Simulation summary

AgAu3Zn4(11-20) surface (R-3m), 11.0 Å thick | PBEsol (remark: doubtful) | DOS within ~0.2 eV of E_F 0.341 states/eV per atom
Nb5Ta2(10-11) surface (R-3m), 7.9 Å thick | HSE12s | DOS within ~0.2 eV of E_F 0.985 states/eV per atom
Ag3SeF2 (Immm), (010) surface, 5.2 Å film | HSE03+SOC | DOS within ~0.2 eV of E_F 0.198 states/eV per atom
HfZrGe2 (Pmc21) | v2-sregTM | DOS within ~0.2 eV of E_F 0.210 states/eV per atom
Nb3Ru5Ti2 (C2/m) | HSE06 | DOS within ~0.2 eV of E_F 0.468 states/eV per atom
Ag5Au7(010) surface (C2/m), 13.0 Å thick | r2SCAN+D3(BJ)+SOC | DOS within ~0.2 eV of E_F 0.267 states/eV per atom
ZrTiN2 (I41/amd), (001) surface, 4.4 Å film | SCAN+rVV10 | DOS within ~0.2 eV of E_F 0.543 states/eV per atom
AgSb5Sn4 (I4/mmm) | HSE06 | DOS within ~0.2 eV of E_F 0.439 states/eV per atom